Calculated properties

Compound, System, Theory, Remark, Transition-state energy of an earlier step on adsorption (relative to the separated reactants) [eV]
a-Al2O3 slab with 7.2 surface OH per nm², "reaction O-H* + SiCl4 → O-SiCl3* + HCl, simulation cell cross-section 1.11 nm²", optB88-vdW//r2SCAN+rVV10, "r2SCAN+rVV10 missed its lab check on barriers; a lower path may exist; an adduct forms first, over the path's highest saddle; one patch of a glass that a learned potential made; the slab has a lower form", -0.55